First-principles data

transition-state theory on rev-vdW-DF2//r2SCAN+rVV10 predicts that the reaction O-H* + MoO2Cl2 → O-MoO2Cl* + HCl at a full inhibitor layer of bis(dimethylamino)dimethylsilane (bound by SiMe2(NMe2)2 + H* → SiC4H12N* + C2H7N; 1.7 per nm²) on amorphous HfO2 with 6.7 OH/nm² (surface cell area 1.19 nm², p = 10 Pa) (remark: not checked against measurements; a structure isn't fully relaxed; from a constrained structure, not a true saddle; one patch of a glass that a learned potential made; with estimated vibrations) has a log10(r_net / s⁻¹) per site at 250 °C, competing reactions neglected of 4.1, a log10(r_net / s⁻¹) per site at 400 °C, competing reactions neglected of 3.5 and a log10(r_net / s⁻¹) per site at 550 °C, competing reactions neglected of 2.8.